## α-Sn(110) (No. 227), d_slab = 6.9 Å, hydrogen termination
PET-OMAD-S (machine-learned potential) results
surface energy referenced to the bulk and molecular H2: 0.493 J m⁻²

## lonsdaleite (C), (10-10) facet, d_slab = 6.5 Å, hydrogen termination
PET-MAD-S 1.6 (machine-learned potential) results
surface energy referenced to the bulk and molecular H2: -0.639 J m⁻²

## diamond cubic Si(001), d_slab = 5.5 Å, hydrogen termination
DFT (PBE) results
surface energy referenced to the bulk and molecular H2: 0.466 J m⁻²

## zinc-blende SiGe (F-43m), (110) surface, 9.8 Å film, hydrogen-capped
DFT (PBE) results
remark: doubtful: it includes the strain energy of another functional's geometry
surface energy referenced to the bulk and molecular H2: 0.240 J m⁻²

## zincblende SiC(110), d_slab = 7.7 Å, hydrogen termination
DFT (PBE) results
remark: doubtful: it includes the strain energy of another functional's geometry
surface energy referenced to the bulk and molecular H2: -0.073 J m⁻²

## ordered Si0.25Ge0.75(11-20) (No. 160), d_slab = 6.0 Å, hydrogen termination
DFT (PBE) results
surface energy referenced to the bulk and molecular H2: 0.285 J m⁻²

## ordered Si0.5Ge0.25Sn0.25(11-20) (No. 160), d_slab = 4.1 Å, hydrogen termination
PET-OMAD-S (machine-learned potential) results
surface energy referenced to the bulk and molecular H2: 0.211 J m⁻²

## SnSi2Ge3 (P3m1), (11-20) surface, 6.1 Å film, hydrogen-capped
PET-OMAD-S (machine-learned potential) results
surface energy referenced to the bulk and molecular H2: 0.216 J m⁻²

## diamond-cubic Ge(111), d_slab = 6.6 Å, hydrogen termination
DFT-LDA results
surface energy referenced to the bulk and molecular H2: 0.161 J m⁻²

## Ge6Si (C2/m), (001) surface, 9.2 Å film, hydrogen-capped
r2SCAN+rVV10 results
remark: doubtful: it includes the strain energy of another functional's geometry
surface energy referenced to the bulk and molecular H2: 0.376 J m⁻²

## ordered Si0.5Sn0.5(11-20) (No. 156), d_slab = 6.4 Å, hydrogen termination
DFT (PBEsol) results
remark: doubtful: the reference from which the result counts may be unsound
surface energy referenced to the bulk and molecular H2: 0.300 J m⁻²

## SnSi2(110) (No. 74), d_slab = 5.8 Å, hydrogen termination
rev-vdW-DF2 results
remark: doubtful: it includes the strain energy of another functional's geometry
surface energy referenced to the bulk and molecular H2: 0.240 J m⁻²

## ordered Sn0.25Ge0.75(11-20) (No. 160), d_slab = 6.3 Å, hydrogen termination
DFT (PBEsol) results
surface energy referenced to the bulk and molecular H2: 0.357 J m⁻²

## Sn2GeSi (R3m), (11-20) surface, 6.4 Å film, hydrogen-capped
DFT (PBEsol) results
surface energy referenced to the bulk and molecular H2: 0.360 J m⁻²

## ordered Sn0.5Ge0.5(0001) (No. 166), d_slab = 21.2 Å, hydrogen termination
DFT (r2SCAN) results
remark: doubtful: it includes the strain energy of another functional's geometry
surface energy referenced to the bulk and molecular H2: 0.449 J m⁻²

## SiGe5(100) (No. 119), d_slab = 8.0 Å, hydrogen termination
DFT-LDA results
surface energy referenced to the bulk and molecular H2: 0.145 J m⁻²